Simulation summary

PBE gives Lu2SiO5 in P21/c (-2.25% biaxial strain in the (001) plane) (remark: doubtful) an energy relative to the unstrained cell of 12.17 meV/atom.

MACE-MPA-0+D3(BJ) (machine-learned potential) predicts that Al₄TeSeS₂ in P3m1 (ε = +3% along [11-20], all other strain components zero) has an energy relative to the unstrained cell of 4.370 meV/atom and a uniaxial stress, positive in tension of 1.840 GPa.

PET-MAD-S 1.6 (machine-learned potential) gives AuPbO₂ in P6₃/mmc (uniaxial strain ε = -1.6% along [0001]) an energy relative to the unstrained cell of 1.786 meV/atom and a uniaxial stress, positive in tension of -1.846 GPa.

PET-OMAD-S+D3(BJ) (machine-learned potential) gives SnSi₃CGe₃ in Cm (uniaxial strain ε = +1% along [100]) an energy relative to the unstrained cell of 0.765 meV/atom and a uniaxial stress, positive in tension of 1.282 GPa.

PET-MAD-S 1.6 (machine-learned potential) predicts that MgAl2O4 in R3m (-1% biaxial strain in the (0001) plane) has an energy relative to the unstrained cell of 2.654 meV/atom and a mean in-plane stress, positive in tension of -4.600 GPa.

SevenNet-l3i5 (machine-learned potential) predicts that FeAs4 in C2/c (+3% biaxial strain in the (100) plane) has an energy relative to the unstrained cell of 13.65 meV/atom and a mean in-plane stress, positive in tension of 3.877 GPa.

SevenNet-l3i5 (machine-learned potential) predicts that Mg₂SSe in P-4m2 (uniaxial strain ε = -1.6% along [001]) has an energy relative to the unstrained cell of 0.552 meV/atom and a uniaxial stress, positive in tension of -0.431 GPa.

PBEsol predicts that rubidium hexafluoronickelate(IV) in Fm-3m ((001)-plane biaxial strain: +3%, cell clamped out of plane) has an energy relative to the unstrained cell of 2.239 meV/atom and a mean in-plane stress, positive in tension of 1.209 GPa.

PET-OMAD-S (machine-learned potential) predicts that SnWS4 in Imma (+1.5% biaxial strain in the (001) plane) has an energy relative to the unstrained cell of 2.360 meV/atom and a mean in-plane stress, positive in tension of 1.192 GPa.

PET-OMat-S (machine-learned potential) predicts that Ta₅Ge₃ in I4/mcm (uniaxial strain ε = +0.5% along [110]) has an energy relative to the unstrained cell of 0.378 meV/atom and a uniaxial stress, positive in tension of 1.438 GPa.

Stillinger-Weber (force field) predicts that zincblende zinc sulfide ((001) biaxial strain, ε = +1.2%) has an energy relative to the unstrained cell of 1.454 meV/atom and a mean in-plane stress, positive in tension of 0.973 GPa.

MACE-MPA-0 (machine-learned potential) gives NiCu₃ in C2/m ((001)-plane biaxial strain: +2.25%, cell clamped out of plane) an energy relative to the unstrained cell of 11.15 meV/atom and a mean in-plane stress, positive in tension of 6.469 GPa.